Computed values

* Si–N bond cleavage in Si(NHSiH3)(OSiH3)(OH)-NHSiH3 (silicon oxynitride cluster model) via acid hydrolysis with H3O⁺ in water, explicit solvation by 3 further H2O, 1 mol/L etchant, second pathway other than the lowest identified, proceeding associatively: ωB97M-V/SMD//B3LYP-D4 (remark: this method missed its lab check; ωB97M-V's Si-N barriers are far below those from measured etch rates) Gibbs energy barrier at 25 °C (largest rise from the reactants or any minimum reached first) 52.9 kJ/mol
* gas-phase oxidative addition Rh(EtCp) + H2 → RhH2(EtCp): r2SCAN-D4//ωB97X-D3(BJ) (remark: the same calculation in ωB97M-V missed its lab check on activation energies; DFT didn't confirm the whole path) transition-state enthalpy at 298 K (relative to the separated reactants, triplet path, step 2 of 2) -64.1 kJ/mol
* low-density a-InGaZnO4 (ρ = 5.53 g/cm³), O atom (bonded to 1 In, 1 Ga and 1 Zn; 2.65 Å from the defect) at interstitial H (charge -1; as a hydroxyl; nearest metals Zn at 2.4 Å, In at 2.5 Å, In at 2.5 Å, In at 2.6 Å and Ga at 2.9 Å): HSE06 on r2SCAN geometries (remark: such values missed their lab check; a learned potential made the glass; it may ionize in a larger cell; metals trap two of the electrons, and in HSE06 such forms are almost never as stable as charge +1) quadrupole coupling C_Q of ¹⁷O 4.36 MHz
* Si-terminated TaSi2(10-12) with an adlayer of CN, 1.53 nm² of surface per periodic cell: rev-vdW-DF2 (remark: the surface itself rearranges; at best metastable in rev-vdW-DF2) work function (9.2 per nm²) 7.64 eV, mean Bader charge per adsorbate (9.2 per nm²) -1.38 e
* bare ruthenium(0001), trimethylaluminium adsorbed, A = 1.01 nm², P = 10 Pa: transition-state theory on r2SCAN+rVV10 log10 of the equilibrium fractional coverage by the intact molecule, ignoring reactions (250 °C) 0.0
* Ir in Fm-3m, He trapped at a vacancy, He next to 12 Ir: RPBE on rescaled r2SCAN geometries (remark: not checked against measurements) binding energy of interstitial He to the vacancy (positive if they attract, without zero-point energy) 4.90 eV, binding energy of interstitial He to the vacancy (positive if they attract, with zero-point energy from r2SCAN) 4.92 eV
* a 4-atom Mo cluster on Si(111), with one CH3 on each top Si atom, lowest heaped or upright form: r2SCAN+rVV10 shortest Mo-Mo distance within the cluster 2.06 Å, shortest distance to a surface H atom 2.10 Å, net Bader charge on the cluster 0.19 e, net Hirshfeld spin moment on the cluster 0.0 μB, adhesion energy against the free cluster frozen in this shape (positive if bound) 1.06 eV
* non-crystalline In–Ga–Zn oxide with [In]:[Ga]:[Zn] = 10:1:1, O atom (bonded to 2 In and 1 Ga; 2.78 Å from the defect) at an O vacancy holding two H (charge 0; as two H on metals; the missing O was bonded to 3 In and 1 Zn; nearest metals In at 2.1 Å, In at 2.2 Å, Zn at 2.3 Å, In at 3.1 Å and In at 3.2 Å): LAK on r2SCAN geometries (remark: such values missed their lab check; a learned potential made the glass) quadrupole coupling C_Q of ¹⁷O 4.15 MHz
* hydroxylated monoclinic ZrO2(-111), with 4.5 bridging OH per nm², tetrakis(dimethylamido)zirconium adsorbed on a full inhibitor layer of acetic acid (bound by AcOH + OH* → C2H3O2* + H2O; 4.5 per nm²), less one molecule per cell,, 1.33 nm² cell, gas at 10 Pa: transition-state theory on optB88-vdW//r2SCAN+rVV10 (remark: not checked against measurements; with estimated vibrations) log10 of the equilibrium fractional coverage by the intact molecule, ignoring reactions (250 °C) -6.1
* gas-phase dissociative ionization e⁻ + AsCl2(SMe) → AsCl(SMe)⁺ + Cl + 2 e⁻: PBE0-D3(BJ)//ωB97X-D3(BJ) (remark: not checked against measurements) thermochemical threshold energy at 0 K 10.80 eV
* reaction Ta((CH3)3CN)(N(CH3)2)(NH)* → Ta((CH3)3CN)(N(CH3)2)N* + H* on N-terminated ε-TaN(10-11): harmonic transition-state theory on optB88-vdW//rev-vdW-DF2 (remark: the same calculation in rev-vdW-DF2 missed its lab check on barriers) log10 of the forward rate constant in s⁻¹ (200 °C) 1.4, log10 of the forward rate constant in s⁻¹ (300 °C) 3.3, log10 of the forward rate constant in s⁻¹ (400 °C) 4.6, log10 of the backward rate constant in s⁻¹ (300 °C, per site at unit coverages) -1.2
* w-GaN:Y with Y at 4.17% of cation sites, stress-free, Ga46Y2N48 SQS supercell, one configuration, monodomain: LDA (remark: the same calculation in r2SCAN+rVV10 missed its lab check) piezoelectric constant d33 3.6 pm/V, piezoelectric constant d31 -1.8 pm/V, piezoelectric constant d15 -3.8 pm/V, piezoelectric constant d33,f of a clamped film (along c) 2.54 pm/V
* aminated monoclinic HfO2(001), with 3.8 bridging NH2 and 3.8 bridging OH per nm², band of the O-H stretch of hydrogen-bonded OH bonded to two Hf (4 modes per cell), cell covering 1.1 square nanometres: rev-vdW-DF2 mean length of the stretching bonds 1.012 Å
* indium zinc oxide (amorphous, 1 In per 2 Zn), H atom (of a hydroxyl; nearest O at 0.989 and 1.83 Å; its O has Zn at 1.99 Å (which has 4 O), Zn at 2.13 Å (4 O), In at 2.29 Å (6 O)) at interstitial H (charge +1; as a hydroxyl; nearest metals Zn at 2.5 Å, Zn at 2.5 Å, In at 2.7 Å, In at 2.9 Å and Zn at 3.1 Å): LAK on r2SCAN geometries (remark: such values missed their lab check, which had only other elements; a learned potential made the glass; includes a lasting rearrangement of the glass) quadrupole coupling C_Q of ²H 0.222 MHz, field-gradient asymmetry η 0.05
* the gas-phase dissociative ionization e⁻ + BMe → B⁺ + CH3 + 2 e⁻: B2GP-PLYP-D3(BJ)//ωB97X-D3(BJ) (remark: not checked against measurements) thermochemical threshold energy at 0 K 12.30 eV
* the gas-phase ion-pair formation e⁻ + BMe2(iPr) → BMe(iPr)⁺ + CH3⁻ + e⁻: B2GP-PLYP-D3(BJ)//ωB97X-D3(BJ) (remark: not checked against measurements) thermochemical threshold energy at 0 K 10.18 eV